Computed values

Ba2SrAl2SnS9 (P-3m1, no. 164) / r2SCAN / E_f -1.3 eV atom⁻¹
Au2Mn (I4/mmm, no. 139) / PBEsol / D(E) averaged from about 0.2 eV below to about 0.2 eV above E_F 0.311 states/eV per atom / mean Fermi velocity ⟨v_F⟩ 8.115 10⁵ m/s / spin polarization ratio near the Fermi energy 0.44 % / largest single-site spin moment (m_max) 3.800 Bohr magnetons; vs experimental value: ordered moment = 3.04 μB (tetragonal, for Mn, 290 K)